HSE06 ΔSCF on r2SCAN geometries run on a-InGaZnO4 (low density, 5.53 g/cc), O atom (neighbours Ga at 1.94 Å (which has 4 O), Zn at 2.04 Å (4 O), In at 2.26 Å (4 O), In at 2.32 Å (6 O); 2.91 Å from the defect) at an O vacancy holding one H (charge +1; as H on metal; the missing O was bonded to 2 In and 1 Zn; nearest metals In at 1.9 Å, In at 2.0 Å, In at 3.2 Å, Zn at 3.4 Å and In at 3.4 Å) (remark: not checked against measurements; a learned potential made the glass; includes a lasting rearrangement of the glass; without the cell's charged background, about 0.2 eV higher per unit of positive charge) finished: oxygen 1s core-level binding energy minus its mean value in the film without defects = -0.23 eV